Task: estimate the r2SCAN meta-GGA result for Cd$_{3}$Ni$_{4}$Mg$_{13}$Sm$_{4}$ [#71] (remark: 4f moments left out).
Answer: magnetization M 0.0 μB per atom

Task: estimate the r2SCAN+U result for LiZnVF7 [P-1] (remark: the magnetic order is undecided).
Answer: magnetization M 0.1 μB per atom

Q: What does r2SCAN+U give for α-CrO$_{2}$H [#160]?
A: The magnetization M is 0.0 μB per atom.

Task: estimate the r2SCAN meta-GGA result for LuNaSe$_{2}$ [#166].
Answer: magnetization M 0.0 μB per atom

Q: What does r2SCAN+rVV10 give for CuAg$_{3}$F$_{6}$ [#14]?
A: The magnetization M is 0.0 μB per atom.

Task: estimate the r2SCAN meta-GGA result for Mn$_{3}$TeS$_{2}$ [#63].
Answer: magnetization M 0.0 μB per atom

Q: What does DFT (PBE) give for TlCdAc [#186]?
A: The magnetization M is 0.0 μB per atom.

Task: estimate the r2SCAN+rVV10 result for Bi$_{2}$Ca$_{2}$TeCl$_{5}$ [#164].
Answer: magnetization M 0.0 μB per atom

Task: estimate the r2SCAN+U result for CoNaRbO$_{3}$ [#11].
Answer: magnetization M 0.0 μB per atom

Task: estimate the HSEsol result for SnLiNaSe$_{2}$ [#31].
Answer: magnetization M 0.0 μB per atom

Task: estimate the r2SCAN+D4 result for SiNHCl7 [P1].
Answer: magnetization M 0.0 μB per atom

Q: What does r2SCAN+rVV10 give for MoMgRa$_{2}$O$_{6}$ [#164]?
A: The magnetization M is 0.0 μB per atom.